HSE06 on r²SCAN+rVV10 geometries run on wurtzite AlN with Zn on 8.33% of the cation sites and Ge on 8.33% of the cation sites, stress-free, one quasi-random Al40Zn4Ge4N48 cell, lowest unconstrained path found for polarization reversal in 48 formula units finished: calculated VBM–CBM gap (at the transition state) = 3.9 eV